First-principles data

We ran r²SCAN on 8H-ZnS (biaxial ε∥ = +1.2%, (11-20) plane) and found that its theoretical direct band gap is 2.590 eV. When unstrained ZnS (8H, P63mc) is measured, the band gap is 3.83 eV.
We ran AM05 on Nb7Mo (space group P4/mmm) and found that its average volume per atom is 17.2 Å3/atom.